First-principles data

Crystal & System & Functional & Remark & C_Q(⁶⁷Zn) [MHz] & Electric-field-gradient (EFG) asymmetry η \\
\hline
a-InGaZnO$_4$ cooled at a rate of 270 × 10¹² K/s & Zn atom (bonded to 5 O; 3.91 Å from the defect) at interstitial H (charge -1; as H on metal; nearest metals Ga at 1.7 Å, Zn at 1.8 Å, Zn at 2.6 Å, In at 3.0 Å and Ga at 3.1 Å) & DFT (r2SCAN) & such values missed their lab check; a learned potential made the glass; usually not the lowest form at this charge & 25.5 & 0.52 \\